rutile-phase TiO2 with 1 substitutional Zr on the Ti sublattice per 8-formula-unit supercell, (101) film clamped to the lattice of RuO2, space group P1, the ideal rutile cell's axes | DFT (LDA) (remark: the same calculation in PBEsol on the r2SCAN+rVV10 structure missed its lab check; for one orientation of the dopants) | optical permittivity along a: 7.26 | optical permittivity along b: 7.00 | optical permittivity along c: 8.22
anatase TiO2 with 3 Ti replaced by Zr in a supercell of 8 formula units, one quasi-random cell, stress-free, space group P2, the ideal anatase cell's axes a ≤ b | PBEsol on r²SCAN+rVV10 geometries (remark: this method missed its lab check) | optical permittivity along a: 5.90 | optical permittivity along b: 5.90 | optical permittivity along c: 5.39
perovskite SrZrO3 with 6 Sr replaced by Ba in a supercell of 8 formula units, one quasi-random cell, stress-free, space group P21/m, pseudocubic axes a ≤ b ≤ c | DFT (LDA) (remark: the same calculation in PBEsol on the r2SCAN+rVV10 structure missed its lab check) | optical permittivity along a: 4.85 | optical permittivity along b: 4.85 | optical permittivity along c: 4.93
perovskite BaTiO3 with 5 Ti replaced by Zr in a supercell of 8 formula units, one quasi-random cell, stress-free, space group Pm, pseudocubic axes a ≤ b ≤ c | DFT-PBEsol (remark: the same calculation in PBEsol on the r2SCAN+rVV10 structure missed its lab check; functionals give different space groups) | optical permittivity along a: 5.35 | optical permittivity along b: 5.18 | optical permittivity along c: 5.18